| Compound | Space group | System | Method | Average electron effective mass [m₀] |
|---|---|---|---|---|
| AlAgSiS4 | #82 | - | DFT (r2SCAN) | 0.36 |
| HgZnCuBS4 | #82 | using the CuZnHgBSe4 cell parameters | hybrid DFT (HSE06) | 0.17 |